Simulation summary

Compound, Theory, Remark, Shortest adsorbate-to-substrate Al–Co bond distance [Å], Shortest bond from adsorbate Al to surface Al [Å], Shortest adsorbate-to-substrate C–Co bond distance [Å], Shortest adsorbate-to-substrate C–Al bond distance [Å], Shortest adsorbate-to-substrate H–Co bond distance [Å], Shortest adsorbate-to-substrate I–Co bond distance [Å]
Al(CH2CHCH2)I2 on the Al/Co-terminated (110) surface of CoAl, rev-vdW-DF2, "an adsorbate has partly split; close to its periodic image, so may depend on the cell's size; some starts fell apart, so it may be short-lived", 2.37, 2.54, 2.01, 2.43, 1.77, 2.62